Compound; Symmetry; System; Theory; Remark; EA [eV]
cadmium diarsenide (CdAs₂); P4₁2₁2, No. 92; (001) slab, 10.3 Å film; HSE06; -; 3.2
(100)-oriented Ga₃PAs₂ surface; C2, No. 5; 5.9 Å film; r2SCAN; -; 4.8
(100)-oriented CuIn₂AsS₂ surface; I-4m2, No. 119; 4.1 Å film; HSE06; -; 3.9
(110)-oriented Ga₂GeS surface; I-42d, No. 122; 11.9 Å film; PBEsol+D3; -; 3.9
ScSCl; Pmmn, No. 59; ultrathin sheet, 2 layers; rev-vdW-DF2; -; 4.9
(010)-oriented Sn₂Ge₃Te₅ surface; Cm, No. 8; 6.4 Å film; HSE06; -; 4.2
(010)-oriented Cs₂CaCd₂S₄ surface; C2/m, No. 12; 8.4 Å film; LDA; -; 3.1
ZrSnS₄; -; S_Sn⁰ defect in a sheet, 36-atom cell; HSE06; doubtful; 5.2
Y₂CF₂; -; (11-20)-cut slab, about 7 Å thick (on the ordered crystal's own axes); r2SCAN; -; 1.6
ZrSe₂Br₂; P-1, No. 2; ultrathin sheet, 1 layer; r2SCAN; -; 4.4
Na2MgSnSe4; I-4; (100) surface, 13.8 Å film; PBEsol; -; 4.1
(100)-oriented RbNaO surface; P4/nmm, No. 129; 8.1 Å film; HLE17; -; 1.2
MoSSe; -; Sb_Se defect in a sheet, 1 in 12; HSE06; doubtful; 5.2
(100)-oriented ScAsTe surface; P4/nmm, No. 129; 3.9 Å film; HSE12s+SOC; doubtful: this k-mesh is coarse for a metal; 4.8
strontium metatantalate (SrTa₂O₆); C2/m, No. 12; (010) slab, 5.8 Å film; r²SCAN+rVV10; -; 2.2
lead(II) oxide (PbO); Pnma, No. 62; ultrathin sheet, 2 layers; vdW-DF; -; 2.3